{"compound": "interstitial H in a stack of monoclinic HfO2(010) between Mo(110) electrodes with 5.6 more O per nm²", "system": "10.4 Å from the electrode's outer plane at interface 2, in the monoclinic HfO2, 9.4×10¹³ per cm²", "method": "LAK", "remark": "one site in one model; only one void was searched; not checked against measurements", "E^f at EF of the metal electrode, vs. H2 molecules [eV]": 1.50}